DFT results

r2SCAN gives Cu1 Mn3 Ta2 [P6_3/mmc] a formation energy of 0.0 eV/atom.